DyAsSe in Pnma, at a temperature of 300 K by DFT (r2SCAN) (remark: metallic, and in good metals electrons carry most of the heat; the lattice part leaves out scattering by electrons, so may be too high) -> lattice thermal conductivity along the a axis 2.8 W/(m K), lattice thermal conductivity κ_l in the b direction 8.0 W/(m K), c-axis lattice thermal conductivity 6.8 W/(m K)